When Na8SeS3 (space group Pm-3m, cubic) is calculated with DFT (PBEsol), the static k value is 7.
We ran DFT (PBEsol) on Al2MgGeN4 (space group Pm, monoclinic) and found that its static k value is 9.
When Al4PAs3 (space group Pmm2, orthorhombic) is calculated with DFT (PBEsol), the static k value is 11.
When Li2Rb2TeSe (space group Imma, orthorhombic) (ε_[001] = +1%, uniaxial) is calculated with DFT (r2SCAN), the static k value is 8.
When Mg5S2Te3 (space group I-4m2, tetragonal) is calculated with DFT (r2SCAN), the static k value is 7.
We ran DFT (PBEsol) on La2GeMoO8 (space group I-4, tetragonal) (+0.8% (001) biaxial strain) and found that its static k value is 18.
When Be4SO3 (space group Amm2, orthorhombic) is calculated with DFT (PBEsol), the static k value is 9.
We ran DFT (PBEsol) on Al2Na6As3P (space group Cm, monoclinic) (remark: doubtful) and found that its static k value is 17.
When ZnCdMg2S4 (space group P-42m, tetragonal) is calculated with r2SCAN+D3(BJ)-ATM, the static k value is 7.
We ran AM05 on Li2RbAs (space group Fm-3m, cubic) and found that its static k value is 26.
We ran DFT (r2SCAN) on wurtzite GaP and found that its static k value is 11. In experiments on GaP (zincblende, F-43m), the static permittivity is 11.1 (300 K).
We ran DFT (PBEsol) on Cu3Sc3SiSe8 (space group P-4) (remark: doubtful) and found that its static k value is 11.
When Mg2Zn2S3Se (space group Pm) (-0.8% uniaxial strain along [010]) is calculated with DFT (r2SCAN), the static k value is 8.
We ran DFT (PBEsol) on SnGa2MgN4 (space group I-42m, tetragonal) (remark: doubtful) and found that its static k value is 11.
When MgSe (space group P4_2/mnm, tetragonal) (+1.6% biaxial strain parallel to (100), zero out-of-plane strain) is calculated with r2SCAN+D3(BJ), the static k value is 7.
When MgB2SiN4 (space group I-42m) is calculated with DFT (r2SCAN), the static k value is 11.
When CaSrO2 (space group I4_1/amd, tetragonal) (under uniaxial strain of +3% in the [110] direction, other dimensions fixed) is calculated with r2SCAN+D3(BJ)-ATM, the static k value is 25.
When MgB2C2 (space group Pnnm, orthorhombic) (sheared by +3.6% between the [010] and [001] axes) is calculated with r2SCAN+D3(BJ)-ATM, the static k value is 12.
When Ga2MgS4 (space group P-42m, tetragonal) is calculated with DFT (PBEsol), the static k value is 9.
When Mg4BrClI6 (space group Cm, monoclinic) is calculated with r2SCAN+D3(BJ)-ATM, the static k value is 7.
When AlIn2PAs2 (space group Cm, monoclinic) is calculated with DFT (r2SCAN) (remark: doubtful), the static k value is 13.
When Ag2SeI4 (space group I4/m) (on the lattice of Ag2TeI4) is calculated with DFT (PBEsol), the static k value is 12.
We ran DFT (PBEsol) on AlGaAs2 (space group Pmm2, orthorhombic) (remark: doubtful) and found that its static k value is 13.
When BiLaNa2Se4 (space group P2/m, monoclinic) is calculated with DFT (PBEsol), the static k value is 26.
When Bi2Ca4O (space group I4/mmm, tetragonal) (sheared by +1.5% between the [100] and [001] axes) is calculated with r2SCAN+D3(BJ)-ATM, the static k value is 26.
When Zn2CaSrCl8 (space group I-4, tetragonal) is calculated with DFT (PBEsol), the static k value is 9.
We ran DFT (PBEsol) on LiNbO3-type ZnTiO3 (space group R3c) and found that its static k value is 37. Experiment gives ZnTiO3 (ilmenite, R-3) a static permittivity of 21 (ceramic, microwave, about 10 GHz).
When CdGeO3 ilmenite (space group R-3) is calculated with DFT (r2SCAN), the static k value is 13.
When Y4SeS5 (space group Cm, monoclinic) is calculated with DFT (PBEsol), the static k value is 17.
We ran DFT (PBEsol) on B2NP (space group P-4m2, tetragonal) (remark: doubtful) and found that its static k value is 11.
We ran DFT (PBEsol) on Mg2CdSe3 (space group Immm, orthorhombic) (remark: doubtful) and found that its static k value is 24.
We ran DFT (r2SCAN) on Zn4MgSe3Te2 (space group Cm, monoclinic) (-1% (001) biaxial strain) and found that its static k value is 9.